We ran one-shot HSE06 on r2SCAN+rVV10 orbitals and geometries on a free-standing HfO2 slab (parent phase: monoclinic P21/c, orientation: (-111), cation layers: 6) (bare, doped with 1 La for Hf and 1 F for O per 44 Å² cell, dopants in the outermost cation layer) (remark: the same calculation in r2SCAN+rVV10 missed its lab check) and found that its segregation energy relative to the film center (negative if favorable) is -2.792 eV per La.
When a free-standing (-111) film of 6 cation layers cut from monoclinic (P21/c) Hf0.5Zr0.5O2 (Hf and Zr in alternate planes, bare, doped with 2 La for Hf and 1 O vacancy per 44 Å² cell, dopants in the outermost cation layer) is calculated with r2SCAN on r2SCAN+rVV10 geometries (remark: the same calculation in r2SCAN+rVV10 missed its lab check), the segregation energy relative to the film center (negative if favorable) is -1.504 eV per La.